Computed values

Crystal & System & Functional & Remark & Result \\
\hline
isolated system of one neutral silicon atom and one neutral krypton atom & lowest state found, referenced to the free atoms & scalar-relativistic LDA & not checked against measurements & energy relative to the separated atoms at R = 1.8 Å 4.045 eV; energy relative to the separated atoms at R = 2 Å 1.547 eV; energy relative to the separated atoms at R = 2.2 Å 0.415 eV; energy relative to the separated atoms at R = 2.4 Å -0.076 eV; energy relative to the separated atoms at R = 2.6 Å -0.259 eV; energy relative to the separated atoms at R = 2.8 Å -0.294 eV \\
isolated system of one neutral phosphorus atom and one neutral strontium atom & lowest state found, referenced to the free atoms & scalar-relativistic CCSD(T) & not checked against measurements & energy relative to the separated atoms at R = 1.8 Å 5.199 eV; energy relative to the separated atoms at R = 2 Å 1.923 eV; energy relative to the separated atoms at R = 2.2 Å 0.371 eV \\
isolated system of one neutral arsenic atom and one neutral tantalum atom & lowest state found, referenced to the free atoms & scalar-relativistic Hartree-Fock & not checked against measurements; lacks spin-orbit coupling, which matters here & energy relative to the separated atoms at R = 1 Å 189.5 eV; energy relative to the separated atoms at R = 1.1 Å 122.0 eV; energy relative to the separated atoms at R = 1.2 Å 79.21 eV; energy relative to the separated atoms at R = 1.3 Å 51.60 eV; energy relative to the separated atoms at R = 1.4 Å 33.77 eV; energy relative to the separated atoms at R = 1.5 Å 22.12 eV \\
isolated system of one neutral fluorine atom and one neutral iron atom & lowest state found, referenced to the free atoms & scalar-relativistic Hartree-Fock & not checked against measurements & energy relative to the separated atoms at R = 1.5 Å -1.574 eV \\
an isolated pair of neutral As and Se atoms & lowest electronic state found, relative to the separate atoms & scalar-relativistic LDA & not checked against measurements & energy relative to the separated atoms at R = 2 Å -4.530 eV \\
isolated system of one neutral silicon atom and one neutral scandium atom & lowest state found, referenced to the free atoms & scalar-relativistic Hartree-Fock & not checked against measurements & energy relative to the separated atoms at R = 1 Å 79.94 eV; energy relative to the separated atoms at R = 1.1 Å 51.75 eV; energy relative to the separated atoms at R = 1.2 Å 33.77 eV; energy relative to the separated atoms at R = 1.3 Å 22.54 eV; energy relative to the separated atoms at R = 1.4 Å 15.43 eV; energy relative to the separated atoms at R = 1.5 Å 10.81 eV \\
isolated system of one neutral copper atom and one neutral lanthanum atom & lowest state found, referenced to the free atoms & scalar-relativistic LDA & not checked against measurements & energy relative to the separated atoms at R = 0.7 Å 725.1 eV; energy relative to the separated atoms at R = 0.8 Å 425.7 eV; energy relative to the separated atoms at R = 0.9 Å 249.7 eV; energy relative to the separated atoms at R = 1 Å 149.2 eV; energy relative to the separated atoms at R = 1.1 Å 91.21 eV; energy relative to the separated atoms at R = 1.2 Å 56.59 eV \\
isolated system of one neutral helium atom and one neutral barium atom & lowest state found, referenced to the free atoms & scalar-relativistic ωB97M-V & not checked against measurements & energy relative to the separated atoms at R = 0.1 Å 7460.4 eV; energy relative to the separated atoms at R = 0.125 Å 5173.2 eV; energy relative to the separated atoms at R = 0.15 Å 3794.6 eV; energy relative to the separated atoms at R = 0.2 Å 2260.8 eV; energy relative to the separated atoms at R = 0.25 Å 1442.2 eV; energy relative to the separated atoms at R = 0.3 Å 963.1 eV \\
isolated neutral Fe–Fe diatomic system & lowest state found, referenced to the free atoms & scalar-relativistic CCSD(T) & not checked against measurements & energy relative to the separated atoms at R = 1.2 Å 18.56 eV; energy relative to the separated atoms at R = 1.3 Å 10.63 eV; energy relative to the separated atoms at R = 1.4 Å 6.620 eV; energy relative to the separated atoms at R = 1.5 Å 3.845 eV \\
isolated system of one neutral rhodium atom and one neutral iodine atom & lowest state found, referenced to the free atoms & scalar-relativistic MP2 & not checked against measurements & energy relative to the separated atoms at R = 1 Å 268.7 eV; energy relative to the separated atoms at R = 1.1 Å 172.4 eV; energy relative to the separated atoms at R = 1.2 Å 110.0 eV; energy relative to the separated atoms at R = 1.3 Å 70.01 eV; energy relative to the separated atoms at R = 1.4 Å 43.37 eV; energy relative to the separated atoms at R = 1.5 Å 26.31 eV \\
isolated system of one neutral cobalt atom and one neutral nickel atom & lowest state found, referenced to the free atoms & scalar-relativistic LDA & not checked against measurements & energy relative to the separated atoms at R = 2 Å -3.791 eV \\
isolated system of one neutral krypton atom and one neutral rhodium atom & lowest state found, referenced to the free atoms & scalar-relativistic Hartree-Fock & not checked against measurements & energy relative to the separated atoms at R = 1.3 Å 52.39 eV; energy relative to the separated atoms at R = 1.4 Å 35.19 eV; energy relative to the separated atoms at R = 1.5 Å 23.96 eV; energy relative to the separated atoms at R = 1.6 Å 16.41 eV; energy relative to the separated atoms at R = 1.8 Å 7.774 eV; energy relative to the separated atoms at R = 2 Å 4.052 eV \\